Calculated properties

formula; space group; system; theory; result
Fe2Pt3AuNi2; Pmm2, No. 25; -; SevenNet-0 (machine-learned potential); "shear modulus (Hill average) 51.91 GPa; Young's modulus (Hill average) 141.9 GPa; Poisson's ratio (Hill average) 0.366; longitudinal speed of sound in a polycrystal 4.018 km/s; transverse speed of sound in a polycrystal 1.845 km/s; elastic Debye temperature 258.3 K"
SnSi3Ge4; Cm; -; r²SCAN; calculated band gap 0.22 eV
WMoSi4; P2; +4.5% uniaxial strain along [100]; GGA-PBEsol; "longest distance from Si to its first shell of neighbours 2.758 Å; mean transverse strain -0.783 %"
yttrium indium oxide; R32, No. 155; -; GGA-PBEsol; "lowest optical phonon at the zone centre (negative if imaginary) 135.0 cm⁻¹; mean electronic relative permittivity 4.483; long-wavelength refractive index (mean over directions) 2.117; birefringence (extraordinary less ordinary index) -0.071"